- YScAgCu, (110) film, about 10 Å thick: DFT-LDA density of states within about 0.2 eV of the Fermi energy 0.957 states/eV per atom
- AlB2-type yttrium disilicide, zinc-for-silicon substitution (Zn_{Si}), substituted fraction x = 1/16: optB88-vdW (remark: doubtful: it includes the strain energy of another functional's geometry) substitutional energy -0.96 eV
- Pu2Pt [Pnma]: DFT (PBEsol) bulk elastic modulus 80 GPa
- (001)-oriented Zr₂Ti₂N₃ surface [#12], 15.3 Å thick film: r2SCAN meta-GGA E_vac − EF 3.53 eV
- SrTiPt₂Al [#119], neutral strontium vacancy (V_{Sr}), 25-atom supercell: r2SCAN meta-GGA mean outward relaxation of the nearest neighbours around the defect -0.010 Å, maximum host-atom displacement 0.073 Å
- GaVO₄ (gallium vanadate) [#12], (001)-oriented surface, 6.2 Å thick film: r2SCAN+D3(BJ)-ATM electron affinity (EA) 4.60 eV
- (001)-oriented LaNiGe₂ surface [#62], 5.2 Å thick film: DFT (PBEsol) surface energy γ 1.28 J/m2
- Si₂CGe [#26], neutral germanium-on-silicon antisite (Ge_{Si}) (site 3 of 4), 32 atoms per supercell, pure elements as reference: SevenNet-0 (machine-learned potential) (remark: doubtful: it relaxed to a cell whose proportions differ from the given one's by over 8%) energy of formation 0.46 eV